{"formula": "Al1 Ga2 N4 Sc1", "sg": "P3m1, trigonal", "case": "8 GPa", "xc": "LDA", "theoretical smallest valence-to-conduction band gap at the same k-point [eV]": 2.734}
{"formula": "Ga4Al2P3As3", "sg": "P3m1", "case": "-0.5% uniaxial strain along [11-20]", "xc": "PBEsol", "me* [m0]": 0.12}
{"formula": "rhombohedral Th2Co17", "case": "ε_[11-20] = -1.5%, uniaxial", "xc": "PBEsol", "a-axis length [Å]": 8.250, "unit-cell parameter c [Å]": 12.02, "ρ [g/cm3]": 10.42, "average distance from each atom to its closest neighbor [Å]": 2.402, "shortest bond length from Co to its first coordination sphere [Å]": 2.330, "longest Co–X distance (X = first-shell neighbor) [Å]": 2.969}
{"formula": "C1 N4 Nb4 Ta1", "sg": "P3m1, trigonal", "xc": "PBE", "cell volume per atom [A^3/atom]": 11.0}
{"formula": "B1 N1", "sg": "F-43m, cubic", "case": "-2% (001) biaxial strain", "xc": "CHGNet 0.3.0 (machine-learned potential)", "lowest optical phonon frequency at Γ (imaginary shown as negative) [1/cm]": 793.8}
{"formula": "rock-salt ZrN", "sg": "Fm-3m", "experiment": "formation enthalpy = -365.3 kJ/mol (fcc metal lattice, 298 K)", "xc": "LDA", "formation energy from the elements [eV per atom]": -2.20}
{"formula": "15R-SiC", "sg": "R3m, rhombohedral", "experiment": "SiC (6H, P63mc): hole mass = 1 m_e", "xc": "WC", "harmonic mean of the directional hole effective masses [m0]": 0.624}
{"formula": "1T-VS2", "case": "cell parameters taken from TaS2", "xc": "vdW-DF-C09", "net spin moment [μB per atom]": 0.27}
{"formula": "InScN2", "sg": "P3m1", "case": "at 12 GPa", "xc": "GW (G₀W₀@PBE)", "theoretical bandgap energy [eV]": 1.16}
{"formula": "theta-Al2O3", "sg": "C2/m, monoclinic", "case": "+2% [001] uniaxial strain, lateral dimensions fixed", "experiment": "unstrained Al2O3 (θ, C2/m): band gap = 7.4 eV", "xc": "HSE06@PBE", "theoretical bandgap energy [eV]": 6.26}
{"formula": "TaNb3P4", "sg": "C2", "case": "-1.5% uniaxial strain along [100]", "xc": "PBEsol", "longest Ta–X distance (X = first-shell neighbor) [Å]": 2.527, "average lateral strain [%]": 0.394}
{"formula": "Ge1 S1 Sr3", "sg": "P3m1, trigonal", "xc": "MACE-MPA-0 (machine-learned potential)", "lowest optical phonon frequency at Γ (imaginary shown as negative) [1/cm]": 39.00}